BaCuSi2O6 (Chinese purple) (space group Cmcm, no. 63), element: O by the filling of voids (a learned potential's choice of filling) → O atoms taken up per formula unit 1